Co2TiCu2 (R-3m)
functional: SevenNet-0 (machine-learned potential)
bulk modulus: 102 GPa

LiMnAu<sub>4</sub>Zn<sub>2</sub> (P4/mmm, no. 123)
functional: PET-OMat-S (machine-learned potential)
remark: not the ground state
bulk modulus: 96 GPa

Mg4Se3S (P-43m)
functional: SevenNet-0 (machine-learned potential)
bulk modulus: 48 GPa

Mg<sub>3</sub>Pt<sub>2</sub>Cd<sub>2</sub> (R-3m, no. 166)
functional: DFT-r2SCAN
bulk modulus: 90 GPa

TiCu3Al (Cmcm)
functional: DFT-r2SCAN
bulk modulus: 151 GPa

Pd4AgAu2 (C2), C2 order
functional: PET-OMat-S (machine-learned potential)
bulk modulus: 143 GPa

InGa<sub>2</sub>Al<sub>2</sub>P<sub>5</sub> (I-4m2, no. 119)
functional: GFN1-xTB (tight binding)
bulk modulus: 71 GPa

Cu<sub>2</sub>ZnGaTe<sub>4</sub> (Ama2, no. 40)
functional: MACE-MPA-0 (machine-learned potential)
bulk modulus: 45 GPa

Ca3AsBrCl2 (P4/mmm)
functional: DFT-HSE06
bulk modulus: 39 GPa

SrTiF<sub>6</sub> (R-3m, no. 166), on the lattice of SrCrF6
functional: DFT-PBEsol
bulk modulus: 77 GPa

CoNi<sub>4</sub>Fe<sub>3</sub> (Cmm2, no. 35)
functional: PET-OMat-S (machine-learned potential)
bulk modulus: 173 GPa

Co2Pd2Cu3 (Imm2)
functional: PET-OMat-S (machine-learned potential)
bulk modulus: 158 GPa